When amorphous Hf41Si11N48 is calculated with r2SCAN meta-GGA (remark: not checked against measurements; a learned potential made the glass; so fast a quench may leave fewer than a real film has), the mean number of N neighbors of a Si atom (within 2.2 Å) is 1.1.